With rev-vdW-DF2, we obtain for PtP2S6 [C2/m] a binding energy of chains of 120 meV/Å and a free chain's energy above the lowest solid of 189 meV/Å. Calculations on Au2AlP3S12 [P-42m] with rev-vdW-DF2 yield a binding energy of chains of 79 meV/Å and a free chain's energy above the lowest solid of 112 meV/Å.